Sc<sub>4</sub>TiN<sub>5</sub> in I4/m
functional: DFT (PBEsol)
calculated E<sub>g</sub>: 0.0 eV

praseodymium oxysulphide in P-3m1
functional: r²SCAN+rVV10
remark: 4f levels left out
calculated E<sub>g</sub>: 3.2 eV

Ag<sub>2</sub>HgGeTeS<sub>3</sub> in Cm
functional: r²SCANh
calculated E<sub>g</sub>: 0.8 eV

orthorhombic Ca2Si in Pnma, start: HSE06
functional: GW (G₀W₀@HSE06)
calculated E<sub>g</sub>: 0.8 eV
lab value: band gap = 0.9 eV (298 K, from conductivity slope or optical absorption edge, not stated which)

H-lanthanum orthoborate in P2<sub>1</sub>/m
functional: HSE06+D3
calculated E<sub>g</sub>: 6.3 eV

Pd<sub>2</sub>AsSe in P2<sub>1</sub>/c
functional: r²SCAN+rVV10
calculated E<sub>g</sub>: 0.0 eV

MgCd2Se2S in Cmc21
functional: hybrid DFT (HSE06)
calculated E<sub>g</sub>: 2.4 eV

Ta<sub>2</sub>Pt<sub>3</sub>S<sub>8</sub> in Pbam
functional: hybrid DFT (HSE06)
calculated E<sub>g</sub>: 1.1 eV